rhombohedral Mg3O8V2 (R-3m)
functional: r²SCAN
average linear thermal expansion coefficient at 300 K: 8.8 ppm/°C
mean coefficient of linear thermal expansion from 300 to 1000 K: 10.6 ppm/°C
full-QHA average linear expansion coefficient α at 300 K: 9.1 ppm/°C
mode-averaged Grüneisen parameter ⟨γ⟩ at T = 300 K: 1.18
thermal pressure coefficient at 300 K: 3.2 MPa/K
zero-point volume expansion: 0.93 % of volume